Computed values

According to r²SCAN+D3(BJ), rhombohedral Ca2CuZn in R3m has a C13 of 18.60 GPa, a C33 of 33.00 GPa, a C44 of 10.86 GPa and a Poisson's ratio (Voigt–Reuss–Hill average) of 0.342.

According to PBEsol, Hf4WCr in P4/mmm has a C13 of 96.82 GPa, a C33 of 172.1 GPa, a C44 of 34.66 GPa, a maximum site-projected spin moment of 0.905 Bohr magnetons, a Poisson's ratio (Voigt–Reuss–Hill average) of 0.356 and a longitudinal wave velocity of the polycrystalline aggregate of 3.623 km/s.